compound & case & theory & remark & d$_{min}$(Si–Si) [angstrom] & longest Si–Si bond [angstrom] & r(Si_surf–W_ads) [angstrom] \\
\hline
bare Si(100) p(2×2) surface with tilted dimers & surface Si atom (bonded to 3 Si, and to W of the adsorbate; 0.1 Å below the adsorbate-free surface's top heavy atom) beside reacted W(CO)6 (split into C5O5W (on Si) and CO (on Si)), surface concentration Γ = 0.85 nm⁻² & r2SCAN+rVV10 & other products may be lower & 2.38 & 2.44 & 2.64 \\